Zr2NbSi2 (P4/mbm), (101) surface, 11.4 Å film; PBEsol; electronic density of states near the Fermi level (within about 0.2 eV) 0.608 states/eV per atom
Mo2Nb (I4/mmm), (110) face, 13.4 Å film; MVS; electronic density of states near the Fermi level (within about 0.2 eV) 0.639 states/eV per atom
Ag5ScY4 (P4/mmm); PBEsol; electronic density of states near the Fermi level (within about 0.2 eV) 0.682 states/eV per atom
GaIn8Pt3 (Pm-3m), (111) face, 3.7 Å film; PBEsol (remark: doubtful); electronic density of states near the Fermi level (within about 0.2 eV) 0.600 states/eV per atom
Au7Cu2 (P-62m), (10-10) face, 20.0 Å film; r2SCAN; electronic density of states near the Fermi level (within about 0.2 eV) 0.260 states/eV per atom
GeHf4N2P (P-6m2), (11-20) face, 4.9 Å film; HSE06; electronic density of states near the Fermi level (within about 0.2 eV) 0.258 states/eV per atom
NiPt, film, in (001) orientation,, about 8 Å thick, with Co for the outermost Ni; HSE06 (remark: doubtful: the cells may be in different spin or electronic states, so their differences needn't come from the stated change); electronic density of states near the Fermi level (within about 0.2 eV) 0.278 states/eV per atom; spin polarisation near the Fermi level -33.52 %; maximum site-projected spin moment 2.514 μB
AlCo2Ti, film, in (100) orientation,, about 9 Å thick (on the ordered crystal's own axes), with Ni for the outermost Al; r2SCAN (remark: doubtful: the cells may be in different spin or electronic states, so their differences needn't come from the stated change); electronic density of states near the Fermi level (within about 0.2 eV) 0.659 states/eV per atom